Computed values

orthorhombic ordered Cd0.75Hg0.25Se0.5S0.5 in Amm2, no. 38; r2SCAN; formation energy per atom: -0.6 eV atom⁻¹
La2IrNi4Sb3 in P-4m2; vdW-DF-C09 (remark: doubtful: it includes the strain energy of another functional's geometry); formation energy per atom: -0.5 eV atom⁻¹
monoclinic Ag2PbBr4 in C2/m, no. 12; HSE06 (remark: doubtful: it includes the strain energy of another functional's geometry); formation energy per atom: -0.7 eV atom⁻¹
La3YRu4Pb4Si4 in Cm; r2SCAN; formation energy per atom: -0.7 eV atom⁻¹
Ta5Sb4 in I4/m; PBEsol; formation energy per atom: -0.2 eV atom⁻¹
cubic Hf4AgAu3Cu16 in P-43m, no. 215; r2SCAN; formation energy per atom: -0.3 eV atom⁻¹
Nb2Co3Ge in P63/mmc; r2SCAN; formation energy per atom: -0.2 eV atom⁻¹
rhombohedral LuWN3 in R3c, no. 161; LDA (remark: doubtful: it includes the strain energy of another functional's geometry); formation energy per atom: -1.3 eV atom⁻¹